r2SCAN meta-GGA run on orthorhombic Cs₂RbPO₄ (Imm2, #44) finished: splitting of the top two valence bands = 0.00 eV
r2SCAN meta-GGA run on cubic LiNbRuSn (F4̄3m, #216) finished: splitting of the top two valence bands = 0.00 eV
r2SCAN meta-GGA run on monoclinic Rb₂SrAs₂O₆ (C2/m, #12) finished: splitting of the top two valence bands = 0.68 eV
r2SCAN+rVV10 run on triclinic C₁₆H₁₀N₄O₂ (P1̄, #2) finished: splitting of the top two valence bands = 0.01 eV